According to MACE-MPA-0 (machine-learned potential), Ni2AgCuAl6 in P3m1 has a compression modulus of 112 GPa.

At the r2SCAN level, Sb_Sn in PdAu6Sn in P-6m2, #187 (1 in 6) shows a near-Fermi-level density of states (DOS, window half-width ≈ 0.4 eV) of 0.310 states/eV per atom.

According to r2SCAN, the (010) surface of Mg2Y3Au3In in Amm2, #38 (13.0 Å film) has a surface energy γ of 1.4 J/m^2.

According to MACE-MPA-0 (machine-learned potential), the (110) surface of ordered Mg1.5Zn0.5In in P4/mmm, #123 (6.7 Å film) has a surface energy γ of 0.6 J/m^2.

At the PBEsol level, Al_In in Y2ScInN4 in R3m, #160 (1 in 4) shows a substitution energy E_sub of -1.9 eV.

At the PBEsol level, Y4Hf4Zn7Cd in I4/mmm, #139 (middle pair) shows a near-Fermi-level density of states (DOS, window half-width ≈ 0.4 eV) of 0.724 states/eV per atom and an E_int of the pair (< 0 for attraction) of -0.078 eV.

At the HSE06 level, v_Te^0 (3-fold site) in aluminum telluride in I4_1md, #109 (40-atom cell) shows a computed largest eigenvalue gap in the neighborhood of the Fermi level of 1.585 eV and a computed HOMO-LUMO gap of 1.585 eV. In the lab, undoped Al2Te3 (phase not stated) shows a band gap of 2.4 eV.

According to WC, Mg_Ga in BiGaO3 in P2_1/c, #14 (1 in 8) has a net spin magnetization integrated over the cell of 1 μ_B and a maximum spin magnetic moment on a single atom of 0.174 μ_B.